Computed values

* SnCdO2 (space group P4mm): HSE06@PBE computed smallest direct gap 1.506 eV
* BaTi2SnO6 (space group P4/mmm): r²SCAN computed smallest direct gap 1.772 eV